crystal, space group, case, functional, shortest Al–N interatomic distance [Å], bond-stretching force constant k between Al and its nearest N neighbor [eV/Å²], Al–N distance (2nd to 4th nearest N atoms) [Å], bond-stretching force constant between aluminum and each of its 2nd to 4th closest nitrogen atoms [eV/Å²]
wurtzite InN, P63mc, "Al on In's site, neutral", HSE, 1.94, 6.2, 1.95, 5.6